First-principles data

C on Si's site next to a vacancy of Si in beta-Si3N4 (P63/m) (charge 0, spin 1, about C1 symmetry, nucleus: N with 1 N at 1.37 Å and 2 Si at 1.84 to 1.85 Å, 3.12 Å from the atom with the most spin) was studied in HSE06 hybrid DFT (remark: the ground state is unsure), where its ¹⁴N isotropic hyperfine coupling constant equals 18.8 MHz, its ¹⁴N dipolar HFCC A_dip (A∥ = A_iso + 2A_dip) equals 12.8 MHz, its e²Qq/h (¹⁴N) equals 3.66 MHz, its EFG asymmetry parameter η equals 0.24, its Voronoi atomic spin population ρ equals 0.465 electrons and its s-projected spin magnetization within the atom's PAW sphere equals 0.018 electrons.

Within r²SCAN on HSE06 geometries, the V_{Ga} defect in wurtzite GaN (charge -2, spin 1/2, about Cs symmetry, nucleus: N with 3 Ga at 1.92 to 1.93 Å, with the most spin) (remark: in a test radical the isotropic part was over 25% off the all-electron value) is found to have a ¹⁴N isotropic hyperfine coupling constant of 60.5 MHz and a ¹⁴N dipolar HFCC A_dip (A∥ = A_iso + 2A_dip) of 36.5 MHz.

A vacancy of Al next to a vacancy of N in wurtzite AlN (P63mc) (charge -1, spin 1/2, about Cs symmetry, nucleus: N with 4 Al at 1.85 to 1.91 Å, 1.85 Å from the atom with the most spin, mean of 2 alike, the lower in isotropic coupling's size of 2 such) was studied in PBEsol on HSE06 geometries, where its ¹⁴N isotropic hyperfine coupling constant equals 4.63 MHz, its ¹⁴N dipolar HFCC A_dip (A∥ = A_iso + 2A_dip) equals 1.27 MHz, its e²Qq/h (¹⁴N) equals 0.47 MHz and its Voronoi atomic spin population ρ equals 0.025 electrons.

Within DD-PBE0 on HSE06 geometries, O on N's site next to interstitial H in Si2N2O (Cmc21) (charge -1, spin 1/2, about C1 symmetry, nucleus: N with 3 Si at 1.72 to 1.81 Å, 3.58 Å from the atom with the most spin) (remark: this charge is never the stable one) is found to have a ¹⁴N isotropic hyperfine coupling constant of 13.9 MHz, a ¹⁴N dipolar HFCC A_dip (A∥ = A_iso + 2A_dip) of 0.82 MHz, an e²Qq/h (¹⁴N) of -2.47 MHz and a Voronoi atomic spin population ρ of 0.029 electrons.